DFT results

PBEsol predicts that a vanadium dopant on a Nb site in TiNbRu2 [P4/mmm, #123] (1 out of 8) has an energy of substitution of 0.05 eV.

r2SCAN+D3(BJ) predicts that a P dopant on a S site (site 5 of 5) in Sr2B2S5 [P1, #1] (1 out of 20) (remark: doubtful: it includes the strain energy of another functional's geometry) has an energy of substitution of 2.91 eV.

r2SCAN+D4 gives a Cd dopant on a Zn site (site 5 of 5) in Mg2Zn5S7 [R3m, #160] (1 out of 15) an energy of substitution of 0.42 eV.

r2SCAN+SOC predicts that a Mg dopant on an Al site in purple plague (AuAl2) (1 out of 32) (remark: doubtful) has an energy of substitution of 0.12 eV.

PBEsol gives a Sb dopant on a S site (site 2 of 2) in CdHgS2 [Pmc2_1, #26] (1 out of 16) an energy of substitution of 2.10 eV.

PBEsol gives Al substituting for Pt in Ta3Pt [Pm-3n] (1 in 8) an energy of substitution of 0.67 eV.

rev-vdW-DF2 predicts that a Sb dopant on a W site in W2MoReS8 [Imm2, #44] (1 out of 4) (remark: doubtful: it includes the strain energy of another functional's geometry) has an energy of substitution of 5.85 eV.

r²SCAN gives a Sb dopant on a Si site in ZrNi2Si2 [I4/mmm, #139] (1 out of 10) an energy of substitution of 1.72 eV.

SevenNet-0+D3(BJ) (machine-learned potential) gives Zn substituting for Ti in β-Al2TiO5 [Cmcm] (1 in 6) an energy of substitution of 7.76 eV.

WC gives a Hg dopant on an In site in Pd3In [Pmmn, #59] (1 out of 8) (remark: doubtful: it includes the strain energy of another functional's geometry) an energy of substitution of 0.60 eV.

r2SCAN+SOC predicts that a Sn dopant on an Al site (site 1 of 2) in Ba2Al3 [P-1, #2] (1 out of 18) (remark: doubtful: it includes the strain energy of another functional's geometry) has an energy of substitution of -0.63 eV.

MS0 predicts that a S dopant on a Te site (site 2 of 5) in TiPt4Se5Te5 [P3m1, #156] (1 out of 15) (remark: doubtful: it includes the strain energy of another functional's geometry) has an energy of substitution of 0.12 eV.